DFT results

periclase (magnesium monoxide), Sr_{Mg}, neutral by DFT (r2SCAN) -> distance from Sr to O (the 6 nearest O) 2.29 Å, stretching force constant between Sr and O (the 6 nearest O) 7.1 eV/Å²